Crystal & Case & Method & Shift of the vacuum level by the adsorbate (relative to the adsorbate-free surface) [eV] \\
\hline
bare monoclinic HfO2(-111) & adsorbed atomic O, coverage 0.76 per nm² & r²SCAN on r²SCAN+rVV10 geometries & 0.07 \\